Simulation summary

crystal; symmetry; method; calculated absolute difference between the G0W0+SOC band gap and 0.95 eV [eV]
Ca2RhH5; I4mm; derived from G0W0@r²SCAN (with r²SCAN's spin-orbit coupling added); 0.66